Calculated properties

Task: estimate the mBJ result for Ra₃Se₄Sr (Cmmm) (lattice fixed to that of Ra₃SrS₄).
Answer: calculated smallest direct gap 2.876 eV

Q: What does r2SCAN meta-GGA give for BeMn₄Se₂Te₃ (Cm) (lattice fixed to that of BeCd₄Se₂Te₃)?
A: The net magnetic moment is 2.00 μB per atom.